Calculated properties

formula & symmetry & method & result \\
\hline
C13H3BBr6F2N2S & P-1 & r2SCAN+rVV10 shifted to the HSE06 gap & onset of direct absorption at 10 per μm 2.09 eV; efficiency of an ideal solar cell 0.5 μm thick by direct absorption 22.5 % \\
CuC3NH4I & P-1 & r2SCAN+rVV10 & gap slope with pressure -28.7 meV/GPa; calculated gap slope with log volume 0.46 eV; calculated least direct gap slope with log volume -0.41 eV; hydrostatic bulk modulus 16.1 GPa \\